First-principles data

* SrIrTeO6 in P312, (10-11) surface, ending in 2 O over Ir, from the bulk band edges: DFT-HSE06 electron affinity (EA) 4.37 eV
* V₀.₇₆₂Ti₀.₂₃₈Te₂ in #12, randomly substituted solid solution: r2SCAN+rVV10 mean atomic volume 26.2 Å3/atom
* Ba₂Sn in #62, C at the Sn position (C_Sn), at the chemical potential limit most favorable to the defect: r2SCAN with HSE06 band edges defect formation energy at the valence band maximum (q = +3) 2.94 eV, defect formation energy at the valence band maximum (q = +2) 2.31 eV, defect formation energy at the valence band maximum (q = +1) 2.43 eV, defect formation energy at the valence band maximum (q = 0) 2.58 eV, defect formation energy at the valence band maximum (q = -1) 3.00 eV
* O₉P₂Sr₂Ti in #9, O vacancy (V_O), site at 0.0 0.21 0.0, multiplicity 4, Wyckoff letter a: r2SCAN with HSE06 band edges (remark: further charges may be stable) E_ZPL (hole capture, initial charge +1) 3.33 eV, relaxation energy for hole capture in charge state +1 1.07 eV, average vibrational quantum for hole capture by a center of charge +1 92 meV, S (Huang–Rhys, lower bound) for h⁺ capture at q = +1 11.6, crossing-point barrier for nonradiative multiphonon hole capture by the center in charge state +1 1.19 eV, photoluminescence peak energy for radiative recombination of a valence-band hole with the defect in charge state +1 2.26 eV